Computed values

compound & space group & method & optical dielectric constant calculated with r2SCAN \\
\hline
monoclinic indium aluminum arsenide (InAl$_2$As$_3$) & Cc & DFT (r2SCAN) & 9.19 \\
Aurivillius-phase BaBi$_2$Nb$_2$O$_9$ & - & DFT (r2SCAN) & 5.98 \\